gaseous pentakis(dimethylamido)niobium (Nb(NMe2)5), N atom (bonded to 2 C and Nb; N-C 1.45 Å, N-Nb 1.99 Å), isolated molecule by r2SCAN ΔSCF on r2SCAN+rVV10 geometries (remark: its lab check passed, but lacked some of these elements) -> N 1s ionization potential (IP, relative to vacuum, aligned to one experimental line) 403.12 eV, N 1s core-level shift with respect to N bound to 3 H atoms in gaseous NH3 -2.40 eV, ΔBE_initial(N 1s) vs. N bonded to 3 H in NH3(g) 0.17 eV, final-state relaxation contribution to the N 1s chemical shift from nitrogen bonded to 3 hydrogen atoms in the free NH3 molecule -2.57 eV
bare (001) face of TiSi2 in the C54 structure (Strukturbericht notation), tetrakis(dimethylamido)hafnium adsorbed on a full inhibitor layer of (dimethylamino)trimethylsilane (bound by SiMe3(NMe2) → SiC3H9* + C2H6N*; 1.3 per nm²), less one molecule per cell,, 1.57 nm² slab cell, gas phase at 10 Pa by transition-state theory on optB88-vdW//r2SCAN+rVV10 (remark: not checked against measurements; the inhibitors move aside, over an unknown barrier; the slab has a lower form; with estimated vibrations) -> lg θeq for molecular adsorption at 250 °C, with no reactions considered 0.0
bare Cu(111), reaction BuCHCH2 → C6H11* + H* (by C-H scission; BuCHCH2 = 1-hexene), 0.88 nm² cell, gas at 10 Pa by transition-state theory on rev-vdW-DF2//r2SCAN+rVV10 (remark: this method missed its lab check on sticking probabilities; assumes that the H is carried off) -> log₁₀ of the net reaction rate per surface site (s⁻¹) at 150 °C, side reactions ignored -3.0, log₁₀ of the net reaction rate per surface site (s⁻¹) at 250 °C, side reactions ignored -2.5, log₁₀ of the net reaction rate per surface site (s⁻¹) at 350 °C, side reactions ignored -2.2, log₁₀ of the net reaction rate per surface site (s⁻¹) at 450 °C, side reactions ignored -1.9
α-cristobalite SiO2(101) with 4.9 single silanols per nm², In atom (in C2H6In; bonded to 2 C, and to 2 O of the surface) of the adsorbed product of the step O-H* + InMe3 → O-InMe2* + CH4, coverage 0.61 per nm² by HSE06 ΔSCF on r2SCAN+rVV10 geometries (remark: not checked against measurements; the product may have lower forms) -> In 3d5/2 binding energy shift relative to In bonded to 3 C in gas-phase trimethylindium -0.01 eV
boron at a coherent Σ3 (111)[1-10] twin boundary in face-centered cubic rhodium, interstitial occupancy, solute areal density of 3.2×10¹⁴ cm⁻² by r2SCAN + Landauer transport (remark: this method missed its lab check on pure metals' clean boundaries; the solute hardly binds there; the solute's site lies off the boundary plane; may not be converged) -> RA_doped − RA_clean 0.0723 fΩ m², area-specific resistance 0.146 fΩ m², ⟨R⟩, average electron reflection probability 24.4 %, Landauer–Büttiker conductance per unit area 1.673 ×10¹⁵ S/m²
diamond cubic silicon, titanium interstitial (Ti_i), charge +2, spin 1, about C3v symmetry, nucleus: Si with 4 Si at 2.34 to 2.36 Å, 4.82 Å from the atom with the most spin, mean of 3 alike by DFT-HSE06 (remark: the isotropic part lacks core polarization) -> ²⁹Si Fermi contact term -11.7 MHz, anisotropic ²⁹Si hyperfine constant b (A∥ = a + 2b) -0.73 MHz
clean AlN(10-10), band of the N-H stretch of NH bonded to three Al (one mode per cell) at the reacting site after the step N2H4(g) → N2H3* + H* (at two bonded surface atoms (bare Al and bare N)), supercell cross-section 1.2 nm² by r2SCAN+rVV10 (remark: the product may have lower forms) -> d_avg of the bonds involved in the stretching mode 1.023 Å, Cartesian spring constant between the bonded atoms along the internuclear axis 38.7 eV/Å²
tungsten oxytetrachloride (WOCl4) (I4, #79) by optB88-vdW//rev-vdW-DF2 (remark: not checked against measurements; has imaginary modes) -> harmonic ΔGf(200 °C) with respect to W(s), O2(g, 1 bar) and Cl2(g, 1 bar) -1.114 eV atom⁻¹, harmonic ΔGf(300 °C) with respect to W(s), O2(g, 1 bar) and Cl2(g, 1 bar) -1.049 eV atom⁻¹, harmonic ΔGf(400 °C) with respect to W(s), O2(g, 1 bar) and Cl2(g, 1 bar) -0.985 eV atom⁻¹